| Compound | Symmetry | System | Theory | Result |
|---|---|---|---|---|
| Nb2CSi | Pmc2_1 | - | r²SCAN | E_f -0.26 eV per atom |
| MnCoNi2 | Pmmm | -1.6% uniaxial strain along [100] | PET-OMat-S (machine-learned potential) | strain energy 1.547 meV/atom; uniaxial normal stress (compression negative) -2.822 GPa |